Simulation summary

Calculations on W7NbTa24 in Fm-3m, cubic with r²SCAN yield a shear modulus of 67 GPa and a Young's modulus of 184 GPa. Calculations on InZn2Zr2 in Cmmm, orthorhombic with r²SCAN yield an elongation of the equilibrium shape of 1.09, a flatness of the equilibrium shape of 1.027, a share of the equilibrium shape on its main form of face of 38 %, a mean surface energy of the equilibrium shape of 1.61 J/m², a formation energy of a 5 nm particle of -0.172 eV per atom and a sphericity of the equilibrium shape of 0.94. Calculations on the (001) surface plane of Ir2Tc in Cmcm, orthorhombic with the study of adsorption in BEEF-vdW (on RPBE's structures) yield a spread of the adsorption energy of O over BEEF-vdW's ensemble of 0.16 eV, a spread of the adsorption energy of CO over BEEF-vdW's ensemble of 0.14 eV and a spread of the adsorption energy of O less that of CO over BEEF-vdW's ensemble of 0.21 eV. Calculations on the (0001) surface of Y3C2 in P-3m1 with vdW-DF3-opt2 yield a surface energy of 0.61 J/m². Calculations on the (100) surface plane of RbNaO2H2 in I4/mcm, tetragonal with r2SCAN+rVV10 yield a semilocal electron affinity of 0.70 eV and a semilocal ionisation energy of 5.01 eV. Calculations on Na15Ba12HfAs16 in P1 with r2SCAN+rVV10 yield a shear modulus of 23 GPa and a Young's modulus of 55 GPa. With a search for hops corrected in HSE06 (with a learned potential, which alone relaxed some or all structures), we obtain for rhombohedral NbLiO3 in R3c, rhombohedral (ion: O, by: vacancy, directions: 3) a migration barrier for O by vacancies in all three directions, by HSE06 of 0.81 eV. Calculations on spinel Mg2GeO4 with HSE yield a calculated least direct gap of 5.22 eV and a calculated band gap with spin-orbit coupling of 5.21 eV. Experiment gives Mg2GeO4 (spinel, Fd-3m) an optical gap of 5.1 eV (film, spectroscopic ellipsometry).